DFT results

Formula & Symmetry & System & Theory & Remark & Result \\
\hline
(0001)-oriented α-Al2O3 with a hydroxylated surface (15.3 bridging OH sites/nm²) & - & band of the O-H stretch of OH bonded to two Al (5 modes per cell) at the reacting site after the step O-H* + HfI4 → O-HfI3* + HI, 1.4 nm² cell & rev-vdW-DF2 & such values missed their lab check in r2SCAN+rVV10; the product may have lower forms & intensity-weighted ⟨ν̃_harm⟩ 3611 cm⁻¹ \\
amorphous gallium-zinc oxide (1:2 Ga:Zn) & - & Zn atom (bonded to 4 O; 2.96 Å from the defect) at an O vacancy holding one H (charge -1; as H on metal; the missing O was bonded to 1 Ga and 3 Zn; nearest metals Zn at 1.5 Å, Zn at 1.6 Å, Zn at 1.8 Å, Zn at 2.0 Å and Zn at 3.3 Å) & r2SCAN meta-GGA & such values missed their lab check; a learned potential made the glass; metals trap two of the electrons, and in HSE06 such forms are almost never as stable as charge +1 & C_Q (e²qQ/h) of ⁶⁷Zn 20.6 MHz; EFG tensor asymmetry 0.84 \\
a-Si3N4 with 4.3 NH2/nm² and 4.3 NH/nm² & - & reaction N-H* + HfCl4 → N-HfCl3* + HCl at a full inhibitor layer of 1,2-ethanedithiol (bound by ethanedithiol + NH2* → C2H5S2* + NH3; 3.4 per nm²), 1.16 nm² cell & HSE06-D3(BJ)//r²SCAN+rVV10 & not checked against measurements; from a constrained structure, not a true saddle; its edge-sharing tetrahedra may be unusually reactive; one patch of a glass that a learned potential made; the reference layer relaxed to a lower form; the slab has a lower form & transition-state level, with the zero of energy at the separated reactants 0.61 eV; barrier height measured from the adsorbed state 1.94 eV; change in transition-state energy due to the inhibitor (inhibited − uninhibited, most favorable site on each) 2.10 eV \\
diamond cubic Si & Fd-3m & interstitial C next to interstitial H, charge 0, spin 1/2, about C1 symmetry, nucleus: Si with 1 C at 1.91 Å and 3 Si at 2.32 to 2.44 Å, 2.77 Å from the atom with the most spin & DD-PBE0 on HSE06 geometries & the isotropic part lacks core polarization & ²⁹Si isotropic hyperfine coupling constant -41.4 MHz; anisotropic part b of the silicon-29 hyperfine interaction (where A∥ = a + 2b) -0.82 MHz \\